Within r2SCAN molecular dynamics, the recoil ejection of SiBr from the surface of (100)-oriented Si slab with a 2×1 reconstruction and every dimer atom singly terminated by Br (17.36 eV of recoil energy imparted along the outward normal to the entire SiBr moiety, attached via 3 Si–Si bonds with its Si lying 2.10 Å beneath the topmost atom, 1.18 nm² simulation cell, 0 K, single run) is found to have a pull-back force on SiBr at 9.39 fs of 3.37 eV/Å, a pull-back force on SiBr at 19.23 fs of 4.62 eV/Å, a pull-back force on SiBr at 29.38 fs of 4.08 eV/Å, a pull-back force on SiBr at 39.95 fs of 1.94 eV/Å, a pull-back force on SiBr at 52.88 fs of 1.58 eV/Å and a pull-back force on SiBr at 64.61 fs of 1.48 eV/Å.